According to rev-vdW-DF2, the reaction Co(cyclo[C(CHCH3)CHCHCHCH])(EtCp)* → Co(EtCp)* + cyclo[C(CHCH3)CHCHCHCH]* on Al/Co-terminated CoAl(110) (remark: this method missed its lab check; no saddle, as the path falls straight to the products) has a peak energy of the proposed reaction pathway with respect to the adsorbed reactant of 0.18 eV.
According to DD-PBE0 on HSE06 geometries, a carbon–carbon defect pair (C_{N}–C_{N}) in hexagonal BN (at the measured lattice, charge +1, spin 1/2, about C2v symmetry, nucleus: B with 2 N at 1.42 to 1.44 Å and 1 C at 1.54 Å, 1.54 Å from the atom with the most spin, mean of 2 alike) has a ¹¹B Fermi contact term A_iso of -11.9 MHz, a ¹¹B anisotropic hyperfine constant b (A∥ = a + 2b) of 0.65 MHz, a boron-11 quadrupole coupling constant (QCC) of 4.13 MHz and a Voronoi atomic spin population ρ of 0.006 electrons.
At the r2SCAN level, a nitrogen–zirconium defect pair (N_{O}–Zr_{Hf}) in monoclinic HfO2 in P21/c (q = -1, 4-fold coordinated O site, host O–Hf bond lengths 2.14–2.25 Å) shows a Q_O (Bader, single atom at r = 3.3 Å from the defect centre) of -1.35 e, a Bader charge of one O atom 3.5 Å from the defect center (lower value of the 2 types at that distance) of -1.35 e, a partial charge q from Bader analysis of one O atom 3.5 Å away from the defect center, the higher in signed value of 2 types there of -1.29 e, a mean QTAIM charge q(O) of 2 atoms 3.9 Å from the centre of the defect of -1.29 e, a Q_Hf (Bader, single atom at r = 4.1 Å from the defect centre) of 2.64 e and a Q_O (Bader, single atom at r = 4.1 Å from the defect centre) of -1.30 e.
According to HISS, a Ge dangling bond (backed by three O) with B in place of the Ge near the interface of GeO2 on Ge(001) (z = 3.6 Å into amorphous GeO2, with z = 0 at interface 2) (remark: one site in one model; a nearby site is lower; a lower state of another sort isn't counted; not checked against measurements) has a passivation reaction energy (negative if exothermic) exchanging atoms with α-rhombohedral B and Ge (Fermi level at mid-gap of Ge) of -3.74 eV.
At the RPBE+D4 level, diffusion of the interstitial C along the coincidence interface of Al-terminated θ-CuAl2(001) with two sheets of graphene (near-coincidence match of 3:20 surface cells, in-plane rotation 15°, misfit accommodated by straining graphene 3.5% and -0.4%) (remark: the same calculation in r2SCAN missed its lab check; an idealized interface; its electronic state is unsure; its dispersion energy is unsure) shows a defect segregation energy with respect to bulk CuAl2 (negative = bound) of 0.03 eV.
According to RPBE//rev-vdW-DF2, NH3/Ir(211) with 1.6 EtCp nm⁻² preadsorbed (slab cell with a surface area of 1.82 nm²) (remark: the same calculation in rev-vdW-DF2 missed its lab check on clean surfaces) has an Ead (negative = bound) of -0.57 eV.
At the RPBE on r2SCAN geometries level, interstitial Rh in Ti2N in P42/mnm (remark: not checked against measurements) shows a solution energy of Rh relative to bulk Rh of 3.51 eV.
According to DD-PBE0 on HSE06 geometries, a carbon–yttrium defect pair (C_{Al}–Y_{Al}) in α-Al2O3 (defect charge +2, electron spin 1/2, point symmetry ~C1) has a total aluminum spin population of -0.02 electrons, a total carbon spin population of 0.00 electrons, a total oxygen spin population of 1.02 electrons and a total yttrium spin population of 0.00 electrons.
According to r2SCAN, an O atom (bonded to 3 Ga and 1 Zn; 2.90 Å from the defect) at an O vacancy holding two H (charge +2; as one H on metal and a hydroxyl; the missing O was bonded to 2 Ga and 1 Zn; nearest metals Ga at 1.7 Å, Zn at 2.0 Å, Ga at 2.5 Å, Zn at 2.9 Å and Ga at 3.1 Å) in amorphous Ga-Zn-O with Ga:Zn = 2:1 (remark: not checked against measurements; a learned potential made the glass; includes a lasting rearrangement of the glass; without the cell's charged background, about 0.2 eV higher per unit of positive charge; with the core hole its sign may differ) has an initial-state O 1s core-level binding energy shift relative to the O average in the defect-free film of 0.08 eV and a change in the atom's initial-state O 1s binding energy on introducing the defect of -0.17 eV.
According to r2SCAN, a Zn atom (bonded to 4 O; 3.85 Å from the defect) at interstitial H (charge -1; as H on metal; nearest metals Ga at 1.5 Å, Ga at 2.6 Å, Ga at 2.8 Å, Ga at 3.4 Å and Zn at 3.4 Å) in non-crystalline In–Ga–Zn oxide with [In]:[Ga]:[Zn] = 1:2:1 (remark: not checked against measurements; a learned potential made the glass; usually not the lowest form at this charge; includes a lasting rearrangement of the glass; without the cell's charged background, about 0.2 eV higher per unit of positive charge; with the core hole its sign may differ) has an initial-state Zn 1s core-level binding energy shift relative to the Zn average in the defect-free film of -0.33 eV and a change in the atom's initial-state Zn 1s binding energy on introducing the defect of 0.12 eV.
At the r2SCAN-D4 on a saddle from the learned potential OrbMol-v2 level, the gas-phase proton-transfer reaction Pt(CH3O)F5 + CH3OH → Pt(CH3O)2F4 + HF (remark: not checked against measurements; DFT didn't confirm this saddle; a species has a lower, rearranged form; strong spin-orbit coupling is left out) shows an electronic energy of the transition state for step 1 of 2 with respect to the separated reactants, triplet pathway of 37.8 kJ/mol.
According to HSE06, Mo on Ti's site in rutile TiO2 in P42/mnm (charge +1, spin 1/2, about Cs symmetry, nucleus: Ti with 6 O at 1.91 to 2.02 Å, 2.99 Å from the atom with the most spin, mean of 2 alike) (remark: hardly checked against measurements for such a metal; its structure isn't quite that of the measured centre) has a principal value of A(⁴⁷Ti) with the smallest magnitude of -8.51 MHz, a principal titanium-47 hyperfine parameter of intermediate magnitude of -9.21 MHz, a principal titanium-47 hyperfine parameter of greatest magnitude of -9.77 MHz and a core contribution to A_iso(⁴⁷Ti) of 0.42 MHz.
According to rev-vdW-DF2 on r2SCAN+rVV10 geometries, the reaction Si-O + HBr → Si-Br + H-O of one molecule with one Si-O bond in amorphous SiO2 with one OH group to six Si (modelled as Si36O75H6) (lowest found in a search over such bonds) (remark: the same calculation in r2SCAN+rVV10 missed its lab check on reaction energies; the glass is a bond-switching model) has an energy of the product minus that of the free molecule plus the empty glass of -0.20 eV.
At the r2SCAN level, an In atom (with a share of the trapped electrons; neighbours O at 2.07, 2.40, 2.41 and 2.46 Å; nearest metal In at 3.00 Å; 1.59 Å from the defect) at an O vacancy (charge 0; the missing O was bonded to 3 In and 1 Zn; nearest metals In at 1.6 Å, In at 2.1 Å, In at 2.4 Å, Zn at 2.7 Å and In at 3.7 Å) in amorphous In-Zn-O with In:Zn = 2:1 (remark: such values missed their lab check, which had only other elements; a learned potential made the glass; it may ionize in a larger cell) shows a ¹¹⁵In C_Q of -429 MHz and a η (EFG) of 0.13.
According to r2SCAN, silicon interstitial close to the SiO2/Si3N4 interface (in a-Si3N4, 6.6 Å from interface 2, bonded to 4 N when q = +4 and to 1 H + 2 N + 1 Si when q = -2) (remark: one site in one model; a metastable level in HSE06; the glass itself may hold the carrier; includes a wider rearrangement of the stack; the defect moves or rebonds away from this site; not converged with the cell's size; its depth differs with its charge; the same calculation in HSE06 missed its lab check) has an ε(0/-1) − E_VBM, a-Si3N4 of 2.72 eV.
According to PBEsol (partly with r2SCAN force constants) + T-matrix and Boltzmann transport, arsenic incorporated on the aluminum sublattice in w-AlN (charge state -1, 1 unpaired electron, free-carrier scattering neglected, defect concentration 1 × 10²⁰ cm⁻³) (remark: the same calculation in r2SCAN missed its lab check on dopants that give free carriers; the defect's scattering is probably a little low; leaves out scattering by the defect's spin or reorientation; from a small supercell, whose images affect the defect strongly) has an average rate of phonon scattering by defects at 2 THz from bond-stiffness changes alone of 2.2 ns⁻¹, an average rate of phonon scattering by defects at 3 THz from bond-stiffness changes alone of 24 ns⁻¹, an average rate of phonon scattering by defects at 4 THz from bond-stiffness changes alone of 180 ns⁻¹, an average rate of phonon scattering by defects at 6 THz from bond-stiffness changes alone of 160 ns⁻¹, an average rate of phonon scattering by defects at 8 THz from bond-stiffness changes alone of 140 ns⁻¹ and an average rate of phonon scattering by defects at 12 THz from bond-stiffness changes alone of 130 ns⁻¹.
According to r2SCAN, an O atom (bonded to 1 In and 2 Ga; 3.10 Å from the defect) at interstitial H (charge -1; as a hydroxyl; nearest metals In at 2.3 Å, Ga at 2.5 Å, Ga at 2.6 Å, Ga at 2.7 Å and Zn at 3.0 Å) in non-crystalline In–Ga–Zn oxide with [In]:[Ga]:[Zn] = 2:3:1 (remark: such values missed their lab check; a learned potential made the glass; metals trap two of the electrons, and in HSE06 such forms are almost never as stable as charge +1; includes a lasting rearrangement of the glass) has a ¹⁷O quadrupolar coupling constant C_Q of 5.75 MHz and a η (EFG) of 0.28.
According to harmonic transition-state theory on optB88-vdW//rev-vdW-DF2, the reaction WH2Cp2* → WHCp2* + H* on W(110) (remark: the same calculation in rev-vdW-DF2 missed its lab check on barriers; an adsorbate's ring lies on the surface, and has nearly left its metal; it probably has a faster way to split) has a 200 °C forward rate constant, log10(k/s⁻¹) of 11.0, a 300 °C forward rate constant, log10(k/s⁻¹) of 11.5, a 400 °C forward rate constant, log10(k/s⁻¹) of 11.8 and a log10 of the reverse rate coefficient in s⁻¹ per surface site at 300 °C, for unit coverages of the reacting species of 9.8.
At the RPBE//rev-vdW-DF2 level, the fragmentation of adsorbed CH3C(CH3)NCCH3 into CH3C(CH3)N and CH3C adspecies on Al-terminated NiAl(100) (remark: not checked against measurements) shows a reaction energy with each species adsorbed separately of -1.37 eV.
At the HISS level, F on O's site in amorphous Ga-Zn oxide (Ga:Zn = 1:5) (mean over sites) (remark: a learned potential made the glass; not checked against measurements; a lower hop is often missed; one hop doesn't show how mobile it is) shows a lowest single-hop migration barrier of F, charge +1 of 1.49 eV.
At the PBEsol ΔSCF on r2SCAN+rVV10 geometries level, a surface O atom (bonded to H and La, and to Hf of the adsorbate; donating an H bond to O; 0.2 Å above the adsorbate-free surface's top heavy atom) beside the adsorbed product of the step O-Hf(C5H5)(NMe2)2* + H2O → O-Hf(C5H5)(NMe2)(OH)* + HNMe2 (earlier: HfCp(NMe2)3 binds at O-H and loses NMe2 as HNMe2) on hydroxylated (0001) slab of hexagonal La2O3 (OH coverage: 10.0 nm⁻²) (0.83 nm⁻² coverage) (remark: its lab check passed, but had no case like this; one of several forms of this termination; the surface is metastable, as it has a lower form; the product may have lower forms; a little less sure, as it converged slowly) shows a binding energy Eb of the oxygen 1s level with respect to the vacuum level of the surface without adsorbates (calibrated to one measured line) of 534.47 eV.
At the r2SCAN level, an H atom (neighbours In at 1.96 Å (which has 5 O), In at 2.00 Å (5 O); nearest O at 2.66 and 2.67 Å) at an O vacancy holding two H (charge +2; as one H on metal and a hydroxyl; the missing O was bonded to 4 In; nearest metals In at 2.1 Å, In at 2.1 Å, In at 2.4 Å, In at 2.6 Å and In at 3.5 Å) in amorphous form of In2O3 (remark: such values missed their lab check, which had only other elements; a learned potential made the glass) shows an electric quadrupole coupling constant C_Q of the ²H nucleus of 0.030 MHz and a η (EFG) of 0.87.
According to RPBE on r2SCAN geometries, Au-for-Zr substitution in amorphous Zr41Si11N48 (mean across local environments, one per site) (remark: not checked against measurements; a learned potential made the glass; some hops differ from the host atom's; only 2 sites gave a value; sites were chosen for an easy hop of the host's atom) has a binding energy to a neighboring Zr vacancy (positive = attractive) of -0.26 eV and an activation energy offset from zirconium self-diffusion by vacancy hopping (migration energy difference minus vacancy binding energy) of -1.68 eV.
At the HSE06 level, the Cl_O defect in a-In-Ga-Zn-O with a cation ratio of In:Ga:Zn = 2:1:2 (remark: a learned potential made the glass; not checked against measurements; a lower hop is often missed; one hop doesn't show how mobile it is; the sites that gave a value needn't be typical) shows a σ(Ea) over sites, lowest single hop of Cl, q = +1 of 0.53 eV.
At the r2SCAN+rVV10 level, rearranged bare-surface C54-TiSi2(001) with 11.5 Br atoms per nm² adsorbed (1.57 nm² slab cell) (remark: a rebuilt layer, which a real surface needn't reach; from a provisional projection) shows a mean ICOHP of the intact back bonds to Si, Ti before the modification (surface Si bonded to 1 Br of the added atoms) of -3.21 eV and a mean ICOHP of the intact back bonds to Si, Ti after the modification (surface Si bonded to 1 Br of the added atoms) of -2.29 eV.
At the r2SCAN ΔSCF on r2SCAN+rVV10 geometries level, an N atom (in C4H12N2Zr; bonded to 2 C and Zr; accepting an H bond from O) of the adsorbed product of the step O-H* + O-Zr(NMe2)3* → (O)2Zr(NMe2)2* + HNMe2 (earlier: Zr(NMe2)4 binds at O-H and loses NMe2 as HNMe2) on hydroxylated monoclinic ZrO2(-111), with 4.5 bridging OH per nm² (coverage 0.75 per nm²) (remark: not checked against measurements; the product may have lower forms) shows a N 1s CLS (reference: N coordinated to 2 C and 1 Zr in a free Zr(NMe2)4 molecule) of -0.53 eV, a ΔE_initial(N 1s) relative to N bonded to 2 C and Zr in Zr(NMe₂)₄(g) of 0.48 eV and a final-state (screening) part of the N 1s shift relative to N bonded to 2 C and Zr in gaseous Zr(NMe2)4 of -1.01 eV.
According to r2SCAN+rVV10, antipolar orthorhombic (Pbca) HfO2 with S on 6.25% of the anion sites (fully relaxed Hf32O60S4 supercell) (remark: not checked against measurements) has an energy relative to the polar orthorhombic Pca2_1 phase of -32.1 meV per formula unit.
At the r2SCAN+rVV10 level, the reaction 1/2 O2(g) → O(surface) on O adsorbed on clean ZrN(100), coverage 9.5 nm⁻² (0.84 nm² slab cell) (remark: not checked against measurements; a rebuilt layer, which a real surface needn't reach; the slab may be too thin) shows a ΔEr averaged over coverage from 0 to this value of -4.22 eV and an incremental reaction energy, averaged from 7.2 per nm² up to this coverage of -3.78 eV.
According to LAK on r2SCAN geometries, an O atom (bonded to 2 In and 2 Zn; 3.42 Å from the defect) at an O vacancy (charge +2; the missing O was bonded to 3 In and 1 Zn; nearest metals Zn at 1.3 Å, In at 2.3 Å, In at 2.4 Å, In at 2.9 Å and Zn at 3.2 Å) in amorphous In-Zn oxide (In:Zn = 5:1) (remark: such values missed their lab check; a learned potential made the glass; includes a lasting rearrangement of the glass) has a ¹⁷O quadrupolar coupling constant C_Q of 2.30 MHz.
At the r2SCAN+rVV10//rev-vdW-DF2 level, SiH3N(CH3)2 adsorbed on Si-terminated MnP-type RhSi(011) (axes b < a < c) precovered with 12.6 Si per nm² (1.58 nm² cell) (remark: the same calculation in rev-vdW-DF2 missed its lab check on clean surfaces; an adsorbed state may be short-lived; it may split as it lands; the search may have missed a lower arrangement of the layer; it binds differently on the clean surface) shows an E_ads − E_ads(clean surface), positive if weaker of 1.00 eV.
According to BEEF-vdW on rev-vdW-DF2 geometries, an ordered monolayer of the thiol C2H6S (R-SH → RS* + H*, R = ethyl, H* on a surface anion) on bare GaN(10-10) (3.04 molecules per nm², 1 per cell) (remark: not checked against measurements) has a monolayer formation energy per molecule from the uncoated substrate and the vapor (negative values favorable) of -2.57 eV.
At the HSE06 level, N-on-O substitutional defect near the amorphous Al2O3/amorphous InGaZn4O7 heterointerface (z = 0.3 Å into amorphous Al2O3, with z = 0 at interface 1) (remark: one site in one model; a metastable level; the glass itself may hold the carrier; includes a wider rearrangement of the stack; this method missed its lab check) shows an ε(+3/+2) − E_VBM, a-InGaZn4O7 of 0.67 eV.